Calculated properties

HSE06 on r2SCAN+rVV10 geometries predicts that the (10-10) 180° domain wall in wurtzite AgI (zigzag-type domain wall, IDB* configuration, strained biaxially by +3% transverse to the polar axis) (remark: not checked against measurements; the functionals may have ended in unlike forms of the wall) has a σ_DW of 86.5 mJ/m².

PBEsol on r2SCAN+rVV10 geometries gives the 180° domain wall on (010) in polar orthorhombic (Pca21) Hf0.750Zr0.250O2 (inverted tetragonal order, polar layers lined up across the wall, wall region of Pbca type, single disorder realization, 168 sites) (remark: not checked against measurements) a σ_DW of -29 mJ/m² and a mean domain wall migration barrier (flat wall, one step, oxygen staying in its cation tetrahedron) of 573 mJ/m².

LDA on r2SCAN+rVV10 geometries predicts that the (11-20) 180° domain wall in wurtzite Al0.667Mg0.167Hf0.167N (armchair domain wall, single random-alloy snapshot (240 sites)) (remark: not checked against measurements) has a σ_DW of 247 mJ/m² and a mean domain-wall motion barrier (rigid planar wall, one step) of 148 mJ/m².

LDA on r2SCAN+rVV10 geometries predicts that the 180° domain wall on (010) in polar orthorhombic (Pca21) ZrO2 (reversed tetragonal pattern, in-register polar layers, locally Pbca, under +2% biaxial strain across the polar axis) (remark: not checked against measurements) has a σ_DW of 4.1 mJ/m².

r2SCAN+rVV10 gives the 180° domain wall on (11-20) in wurtzite Zn0.833Be0.167O (the armchair inversion boundary, one random arrangement of 240 sites) (remark: not checked against measurements) a σ_DW of 238 mJ/m² and a mean domain-wall motion barrier (rigid planar wall, one step) of 153 mJ/m².